Computed values

When chalcopyrite cadmium germanium diphosphide (I-42d) is calculated with DFT-PBEsol, the photon energy at which the absorption coefficient reaches 10 μm⁻¹ is 1.742 eV, the optical reflectivity at a wavelength of 589 nm is 43.93 %, the index of refraction at 589 nm is 4.309, the k at 589 nm is 1.598, the index of refraction at 193 nm is 1.373 and the k at 193 nm is 2.522. Experiment gives CdGeP2 (I-42d) a refractive index of 3.15 (chalcopyrite, at 10600 nm).
We ran r2SCAN+D3(BJ) on CuAgN2C2O2 (P-1) and found that its photon energy at which the absorption coefficient reaches 10 μm⁻¹ is 2.953 eV, its optical reflectivity at a wavelength of 589 nm is 17.19 %, its index of refraction at 589 nm is 2.417, its k at 589 nm is 0.001, its index of refraction at 193 nm is 1.294 and its k at 193 nm is 1.095.
We ran PBE0 on ordered ThTlAuSe2.5S0.5 (Amm2) and found that its photon energy at which the absorption coefficient reaches 10 μm⁻¹ is 3.504 eV, its optical reflectivity at a wavelength of 589 nm is 26.16 %, its index of refraction at 589 nm is 3.094, its k at 589 nm is 0.000, its index of refraction at 193 nm is 2.074 and its k at 193 nm is 2.204.
We ran DFT-HSE06 on ordered CuInSe1.75S0.25 (Imm2) and found that its photon energy at which the absorption coefficient reaches 10 μm⁻¹ is 2.044 eV, its optical reflectivity at a wavelength of 589 nm is 27.38 %, its index of refraction at 589 nm is 3.100, its k at 589 nm is 0.513, its index of refraction at 193 nm is 2.404 and its k at 193 nm is 1.980.